Simulation summary

## CaMgBi (space group I4/mmm)
r²SCAN+rVV10 results
elastic shear modulus: 29 GPa
elastic modulus: 71 GPa

## Ti$_2$CN (space group P4/mmm)
r2SCAN results
E$_f$: -1.50 eV/atom

## Zr3NS4 (space group R-3m)
r2SCAN results
elastic shear modulus: 26 GPa
elastic modulus: 64 GPa

## Ru2TaSb (space group I4/mmm)
PBEsol results
elastic shear modulus: 71 GPa
elastic modulus: 195 GPa